First-principles data

| compound | symmetry | case | theory | net atomic charge of Si from Bader analysis, defect charge state +2 [e] | net atomic charge of Si from Bader analysis, defect charge state 0 [e] |
|---|---|---|---|---|---|
| Al2SbAs | P-4m2, No. 115 | Si interstitial (Si(i)), ordered alloy | r2SCAN+rVV10 | 0.11 | -0.69 |